Computed values

[binary-encounter-Bethe (BEB) theory on Hartree-Fock orbitals with an ωB97M-V threshold] gaseous HfO2, name: hafnium dioxide (remark: not checked against measurements; Hartree-Fock's electronic state may differ from DFT's): total electron ionization cross section at 70 eV = 8.05 Å², total electron ionization cross section at 100 eV = 8.01 Å², total electron ionization cross section at 200 eV = 6.64 Å², total electron ionization cross section at 500 eV = 4.05 Å², total electron ionization cross section at 1000 eV = 2.50 Å²
[binary-encounter-Bethe (BEB) theory on Hartree-Fock orbitals with an ωB97M-V threshold] gaseous [LiH]2, name: lithium hydride dimer (remark: not checked against measurements): total electron ionization cross section at 70 eV = 5.13 Å², total electron ionization cross section at 100 eV = 4.50 Å², total electron ionization cross section at 200 eV = 3.13 Å², total electron ionization cross section at 500 eV = 1.68 Å², total electron ionization cross section at 1000 eV = 0.987 Å²
[binary-encounter-Bethe (BEB) theory on Hartree-Fock orbitals with an ωB97M-V threshold] gaseous RuBr, name: ruthenium monobromide (remark: not checked against measurements; its ionization threshold is unsure; Hartree-Fock's electronic state may differ from DFT's): total electron ionization cross section at 70 eV = 10.6 Å², total electron ionization cross section at 100 eV = 10.0 Å², total electron ionization cross section at 200 eV = 7.78 Å², total electron ionization cross section at 500 eV = 4.52 Å², total electron ionization cross section at 1000 eV = 2.73 Å²
[binary-encounter-Bethe (BEB) theory on Hartree-Fock orbitals with an ωB97M-V threshold] gaseous Zr(NHMe)(OMe)3, name: trimethoxo(methylamido)zirconium (remark: not checked against measurements; Hartree-Fock's electronic state may differ from DFT's): total electron ionization cross section at 70 eV = 21.9 Å², total electron ionization cross section at 100 eV = 21.8 Å², total electron ionization cross section at 200 eV = 18.0 Å², total electron ionization cross section at 500 eV = 10.8 Å², total electron ionization cross section at 1000 eV = 6.65 Å²
[binary-encounter-Bethe (BEB) theory on Hartree-Fock orbitals with an ωB97M-V threshold] gaseous Pt(CO)2(OH2), name: aquadicarbonylplatinum (remark: not checked against measurements; Hartree-Fock's electronic state may differ from DFT's): total electron ionization cross section at 70 eV = 13.7 Å², total electron ionization cross section at 100 eV = 13.8 Å², total electron ionization cross section at 200 eV = 11.6 Å², total electron ionization cross section at 500 eV = 7.18 Å², total electron ionization cross section at 1000 eV = 4.45 Å²
[binary-encounter-Bethe (BEB) theory on Hartree-Fock orbitals with an ωB97M-V threshold] gaseous BCl3(py), name: trichloro(pyridine)boron (remark: not checked against measurements): total electron ionization cross section at 70 eV = 22.3 Å², total electron ionization cross section at 100 eV = 21.7 Å², total electron ionization cross section at 200 eV = 17.1 Å², total electron ionization cross section at 500 eV = 9.98 Å², total electron ionization cross section at 1000 eV = 6.04 Å²
[binary-encounter-Bethe (BEB) theory on Hartree-Fock orbitals with an ωB97M-V threshold] gaseous MoI3, name: molybdenum triiodide (remark: not checked against measurements; its ionization threshold is unsure; Hartree-Fock's electronic state may differ from DFT's): total electron ionization cross section at 70 eV = 19.6 Å², total electron ionization cross section at 100 eV = 18.0 Å², total electron ionization cross section at 200 eV = 13.3 Å², total electron ionization cross section at 500 eV = 7.40 Å², total electron ionization cross section at 1000 eV = 4.39 Å²
[binary-encounter-Bethe (BEB) theory on Hartree-Fock orbitals with an ωB97M-V threshold] gaseous SnHMe, name: hydrido(methyl)tin (remark: not checked against measurements): total electron ionization cross section at 70 eV = 8.10 Å², total electron ionization cross section at 100 eV = 7.44 Å², total electron ionization cross section at 200 eV = 5.44 Å², total electron ionization cross section at 500 eV = 3.00 Å², total electron ionization cross section at 1000 eV = 1.77 Å²
[binary-encounter-Bethe (BEB) theory on Hartree-Fock orbitals with an ωB97M-V threshold] gaseous S(OMe)2, name: dimethoxosulfur (remark: not checked against measurements): total electron ionization cross section at 70 eV = 11.5 Å², total electron ionization cross section at 100 eV = 11.4 Å², total electron ionization cross section at 200 eV = 9.34 Å², total electron ionization cross section at 500 eV = 5.61 Å², total electron ionization cross section at 1000 eV = 3.43 Å²
[binary-encounter-Bethe (BEB) theory on Hartree-Fock orbitals with an ωB97M-V threshold] gaseous BH3(py), name: trihydrido(pyridine)boron (remark: not checked against measurements): total electron ionization cross section at 70 eV = 14.6 Å², total electron ionization cross section at 100 eV = 14.2 Å², total electron ionization cross section at 200 eV = 11.3 Å², total electron ionization cross section at 500 eV = 6.63 Å², total electron ionization cross section at 1000 eV = 4.02 Å²
[binary-encounter-Bethe (BEB) theory on Hartree-Fock orbitals with an ωB97M-V threshold] gaseous Si(vinyl)2, name: divinylsilicon (remark: not checked against measurements): total electron ionization cross section at 70 eV = 13.5 Å², total electron ionization cross section at 100 eV = 12.8 Å², total electron ionization cross section at 200 eV = 9.75 Å², total electron ionization cross section at 500 eV = 5.56 Å², total electron ionization cross section at 1000 eV = 3.33 Å²
[binary-encounter-Bethe (BEB) theory on Hartree-Fock orbitals with an ωB97M-V threshold] gaseous W(SiMe3)F5, name: pentafluoro(trimethylsilyl)tungsten (remark: not checked against measurements; Hartree-Fock's electronic state may differ from DFT's): total electron ionization cross section at 70 eV = 18.1 Å², total electron ionization cross section at 100 eV = 18.7 Å², total electron ionization cross section at 200 eV = 16.1 Å², total electron ionization cross section at 500 eV = 10.1 Å², total electron ionization cross section at 1000 eV = 6.31 Å²
[binary-encounter-Bethe (BEB) theory on Hartree-Fock orbitals with an ωB97M-V threshold] gaseous SiCl4(PMe3), name: tetrachloro(trimethylphosphine)silicon (remark: not checked against measurements): total electron ionization cross section at 70 eV = 26.5 Å², total electron ionization cross section at 100 eV = 25.5 Å², total electron ionization cross section at 200 eV = 19.7 Å², total electron ionization cross section at 500 eV = 11.3 Å², total electron ionization cross section at 1000 eV = 6.80 Å²
[binary-encounter-Bethe (BEB) theory on Hartree-Fock orbitals with an ωB97M-V threshold] gaseous Ti(NH2)3(NMe2), name: triamido(dimethylamido)titanium (remark: not checked against measurements; Hartree-Fock's electronic state may differ from DFT's): total electron ionization cross section at 70 eV = 19.1 Å², total electron ionization cross section at 100 eV = 18.8 Å², total electron ionization cross section at 200 eV = 15.2 Å², total electron ionization cross section at 500 eV = 9.05 Å², total electron ionization cross section at 1000 eV = 5.52 Å²
[binary-encounter-Bethe (BEB) theory on Hartree-Fock orbitals with an ωB97M-V threshold] gaseous MoOS, name: oxosulfidomolybdenum (remark: not checked against measurements; Hartree-Fock's electronic state may differ from DFT's): total electron ionization cross section at 70 eV = 9.47 Å², total electron ionization cross section at 100 eV = 9.18 Å², total electron ionization cross section at 200 eV = 7.32 Å², total electron ionization cross section at 500 eV = 4.33 Å², total electron ionization cross section at 1000 eV = 2.64 Å²
[binary-encounter-Bethe (BEB) theory on Hartree-Fock orbitals with an ωB97M-V threshold] gaseous V(O)H2, name: dihydridooxovanadium (remark: not checked against measurements; its ionization threshold is unsure; Hartree-Fock's electronic state may differ from DFT's): total electron ionization cross section at 70 eV = 6.03 Å², total electron ionization cross section at 100 eV = 5.94 Å², total electron ionization cross section at 200 eV = 4.89 Å², total electron ionization cross section at 500 eV = 3.00 Å², total electron ionization cross section at 1000 eV = 1.86 Å²
[binary-encounter-Bethe (BEB) theory on Hartree-Fock orbitals with an ωB97M-V threshold] gaseous MgH(OMe), name: hydrido(methoxo)magnesium (remark: not checked against measurements): total electron ionization cross section at 70 eV = 8.57 Å², total electron ionization cross section at 100 eV = 8.15 Å², total electron ionization cross section at 200 eV = 6.30 Å², total electron ionization cross section at 500 eV = 3.64 Å², total electron ionization cross section at 1000 eV = 2.19 Å²
[binary-encounter-Bethe (BEB) theory on Hartree-Fock orbitals with an ωB97M-V threshold] gaseous IrO2I2, name: diiododioxoiridium (remark: not checked against measurements; its ionization threshold is unsure; Hartree-Fock's electronic state may differ from DFT's): total electron ionization cross section at 70 eV = 15.9 Å², total electron ionization cross section at 100 eV = 15.3 Å², total electron ionization cross section at 200 eV = 12.1 Å², total electron ionization cross section at 500 eV = 7.10 Å², total electron ionization cross section at 1000 eV = 4.31 Å²
[binary-encounter-Bethe (BEB) theory on Hartree-Fock orbitals with an ωB97M-V threshold] gaseous Hf(SiH3)(OMe)3, name: trimethoxo(silyl)hafnium (remark: not checked against measurements; Hartree-Fock's electronic state may differ from DFT's): total electron ionization cross section at 70 eV = 20.8 Å², total electron ionization cross section at 100 eV = 20.5 Å², total electron ionization cross section at 200 eV = 16.5 Å², total electron ionization cross section at 500 eV = 9.86 Å², total electron ionization cross section at 1000 eV = 6.01 Å²
[binary-encounter-Bethe (BEB) theory on Hartree-Fock orbitals with an ωB97M-V threshold] gaseous CH2I2, name: diiodomethane (remark: not checked against measurements): total electron ionization cross section at 70 eV = 12.8 Å², total electron ionization cross section at 100 eV = 11.8 Å², total electron ionization cross section at 200 eV = 8.66 Å², total electron ionization cross section at 500 eV = 4.78 Å², total electron ionization cross section at 1000 eV = 2.82 Å²
[binary-encounter-Bethe (BEB) theory on Hartree-Fock orbitals with an ωB97M-V threshold] gaseous Zr(NH2)4, name: tetraamidozirconium (remark: not checked against measurements; Hartree-Fock's electronic state may differ from DFT's): total electron ionization cross section at 70 eV = 15.1 Å², total electron ionization cross section at 100 eV = 14.8 Å², total electron ionization cross section at 200 eV = 11.9 Å², total electron ionization cross section at 500 eV = 7.09 Å², total electron ionization cross section at 1000 eV = 4.32 Å²
[binary-encounter-Bethe (BEB) theory on Hartree-Fock orbitals with an ωB97M-V threshold] gaseous InCl2(Me-amd), name: dichloro(N,N'-dimethylacetamidinato)indium (remark: not checked against measurements): total electron ionization cross section at 70 eV = 22.8 Å², total electron ionization cross section at 100 eV = 22.4 Å², total electron ionization cross section at 200 eV = 18.1 Å², total electron ionization cross section at 500 eV = 10.8 Å², total electron ionization cross section at 1000 eV = 6.63 Å²
[binary-encounter-Bethe (BEB) theory on Hartree-Fock orbitals with an ωB97M-V threshold] gaseous In(OH), name: hydroxoindium (remark: not checked against measurements): total electron ionization cross section at 70 eV = 6.00 Å², total electron ionization cross section at 100 eV = 5.98 Å², total electron ionization cross section at 200 eV = 5.05 Å², total electron ionization cross section at 500 eV = 3.19 Å², total electron ionization cross section at 1000 eV = 2.01 Å²
[binary-encounter-Bethe (BEB) theory on Hartree-Fock orbitals with an ωB97M-V threshold] gaseous TeBr3, name: tellurium tribromide (remark: not checked against measurements): total electron ionization cross section at 70 eV = 16.2 Å², total electron ionization cross section at 100 eV = 15.0 Å², total electron ionization cross section at 200 eV = 11.1 Å², total electron ionization cross section at 500 eV = 6.17 Å², total electron ionization cross section at 1000 eV = 3.65 Å²